{"formula": "V5Cr3", "case": "thin (110)-oriented layer, ≈8 Å thick, Cr → Fe substitution at the outermost Cr sites", "xc": "MS1", "vacuum work function [eV]": 4.5}
{"formula": "orthorhombic ScCuB", "sg": "Cmcm", "case": "(100) face, 6.8 Å thin film", "xc": "r²SCAN", "mean nearest-neighbor separation [Å]": 2.177, "separation of the film's two opposite outermost atomic planes [Å]": 5.404, "shortest interatomic distance d_min [Å]": 1.706}
{"formula": "Ba2PdAu3Zn4", "sg": "P-4m2", "case": "neutral Au vacancy (5-fold site), 30-atom cell, from the pure elements", "xc": "r2SCAN+SOC", "remark": "doubtful: it includes the strain energy of another functional's geometry", "defect formation energy [eV]": 1.7}
{"formula": "rhombohedral germanium (Ge)", "sg": "R-3m", "xc": "r²SCAN", "remark": "doubtful: the k-mesh, or the interpolation on it, may be too coarse", "density of states N(E) averaged over approximately E_F ± 0.4 eV [states/eV per atom]": 0.536}
{"formula": "Mg3HgSe4", "sg": "Pmn21", "xc": "r²SCAN", "unit cell dimension a [Å]": 8.499, "b [Å]": 7.361, "unit-cell edge length c [Å]": 6.922}
{"formula": "rhombohedral barium hafnium sulfide (BaHfS3)", "sg": "R-3c", "case": "(10-10) face, 6.1 Å thin film", "xc": "PBEsol", "electron affinity [eV]": 3.9}
{"formula": "monoclinic AsS2", "sg": "P21", "case": "Si incorporated on the S sublattice (site 1 of 8), 1 out of 16", "xc": "PBEsol+D3(BJ)", "theoretical width of the largest electronic gap close to E_F [eV]": 0.628, "theoretical energy gap between occupied and unoccupied states [eV]": 0.628}
{"formula": "monoclinic Mg2RhAl4Ge2", "sg": "C2/m", "case": "neutral Al vacancy, 36-atom simulation cell", "xc": "r²SCAN", "density of states N(E) averaged over approximately E_F ± 0.4 eV [states/eV per atom]": 0.186}
{"formula": "tetragonal Ta2Pt", "sg": "I4/mcm", "xc": "PBEsol", "enthalpy of formation [eV atom⁻¹]": -0.4}
{"formula": "tetragonal MoRh3Al2", "sg": "P4/mmm", "xc": "MS0", "density of states N(E) averaged over approximately E_F ± 0.4 eV [states/eV per atom]": 0.382}
{"formula": "rhombohedral Ta6Nb", "sg": "R-3", "case": "(10-11) face, 8.2 Å thin film", "xc": "r²SCAN", "vacuum work function [eV]": 4.0}
{"formula": "face-centered cubic zirconium", "case": "substitutional W impurity, 1 out of 27", "xc": "PBEsol", "density of states N(E) averaged over approximately E_F ± 0.4 eV [states/eV per atom]": 1.415}
{"formula": "triclinic Ni6Au2Sn4BiSb", "sg": "P1", "xc": "LDA", "remark": "doubtful: it includes the strain energy of another functional's geometry", "energy of mixing ΔE_mix (reference states: Ni3AuSn2Sb and Ni3AuSn2Bi, both in space group Cm) [meV/atom]": 0.569}
{"formula": "rhombohedral Y6VO12", "sg": "R-3", "case": "neutral Li interstitial, 38-atom simulation cell, with respect to the elemental phases", "xc": "r2SCAN+rVV10", "defect formation energy [eV]": -3.4}
{"formula": "Hf2Au3", "case": "thin (110)-oriented layer, ≈7 Å thick, Au → Ag substitution at the outermost Au sites", "xc": "HSE06", "vacuum work function [eV]": 4.4}
{"formula": "tetragonal tungstic oxide (WO3)", "sg": "P4/nmm", "xc": "PBEsol", "lowest photon energy hν with α ≥ 10 μm⁻¹ [eV]": 1.892, "refractive index at 193 nm": 1.184, "measured": "WO3 (P21/c): refractive index 2.5 (single crystal, 298 K, mean of principal indices, modified Chaulnes method)"}
{"formula": "hexagonal magnesium boron nitride (Mg3BN3)", "sg": "P63/m", "xc": "HSE06", "theoretical width of the largest electronic gap close to E_F [eV]": 3.242, "theoretical energy gap between occupied and unoccupied states [eV]": 3.242}
{"formula": "orthorhombic KCO2H", "sg": "Cmcm", "case": "(100) face, 8.8 Å thin film", "xc": "PBEsol", "electron affinity [eV]": 2.5}
{"formula": "La2Pt5Zn5", "sg": "Pmmm", "xc": "r²SCAN", "density of states N(E) averaged over approximately E_F ± 0.4 eV [states/eV per atom]": 0.437}
{"formula": "trigonal Sr3Pt", "sg": "P312", "case": "K incorporated on the Sr sublattice, 1 out of 18", "xc": "HSE06", "substitution energy [eV]": 0.9}
{"formula": "orthorhombic NaBaTa2O6", "sg": "Cmmm", "case": "neutral O vacancy (site 2 of 2), 30-atom simulation cell", "xc": "HSE06", "density of states N(E) averaged over approximately E_F ± 0.4 eV [states/eV per atom]": 0.186}
{"formula": "Pd5SnAs2", "sg": "Immm", "xc": "rev-vdW-DF2", "density of states N(E) averaged over approximately E_F ± 0.4 eV [states/eV per atom]": 0.508}
{"formula": "tetragonal BaNb7O9", "sg": "P4/mmm", "case": "Ga incorporated on the Nb sublattice (site 3 of 3), 1 out of 14", "xc": "r2SCAN+D3(BJ)", "substitution energy [eV]": 2.4}
{"formula": "hexagonal InGaSTe", "sg": "P-6m2", "case": "Bi incorporated on the Te sublattice, 1 out of 8", "xc": "rVV10", "remark": "doubtful: the moment doesn't fit the electron count, so bands are partly filled on this k-mesh", "total spin moment per cell [μ_B]": 0.556, "largest atomic spin magnetic moment [μ_B]": 0.161}
{"formula": "monoclinic AuSnAs", "sg": "C2", "case": "(100) face, 6.7 Å thin film", "xc": "HISS", "theoretical E_gap [eV]": 0.0}
{"formula": "Hf6CuGa2", "sg": "P-62m", "case": "Si substituting for Ga, 1 in 6", "xc": "MS1", "remark": "doubtful: it includes the strain energy of another functional's geometry", "substitution energy [eV]": -0.4}
{"formula": "trigonal MgBe2P2", "sg": "P-3m1", "case": "(10-11) face, 14.0 Å thin film", "xc": "PBEsol+D3(BJ)", "ionization potential (IP) [eV]": 4.2}
{"formula": "cubic Mg2NiCu", "sg": "Fm-3m", "case": "Fe incorporated on the Cu sublattice, 1 out of 8", "xc": "r²SCAN", "density of states N(E) averaged over approximately E_F ± 0.4 eV [states/eV per atom]": 0.468, "spin polarization P close to the Fermi level [%]": -12.48, "total spin moment per cell [μ_B]": 3.358, "largest atomic spin magnetic moment [μ_B]": 3.052}
{"formula": "trigonal HgBiAs", "sg": "P3m1", "case": "(11-20) face, 4.1 Å thin film", "xc": "HISS+SOC", "remark": "doubtful: this k-mesh is coarse for a metal", "electron affinity [eV]": 4.1}
{"formula": "GaS", "sg": "R-3m", "case": "Ti substituting for Ga, 25% Ti", "xc": "HLE17", "remark": "doubtful", "total spin moment per cell [μ_B]": 1, "largest atomic spin magnetic moment [μ_B]": 1.051}
{"formula": "rhombohedral InSbSe2", "sg": "R-3m", "case": "(11-20) face, 18.7 Å thin film", "xc": "r²SCAN", "remark": "doubtful", "vacuum work function [eV]": 4.1}
{"formula": "trigonal YSc4InN6", "sg": "P-3m1", "case": "neutral H interstitial, 36-atom simulation cell, with respect to the elemental phases", "xc": "r2SCAN+D3(BJ)-ATM", "defect formation energy [eV]": 0.9}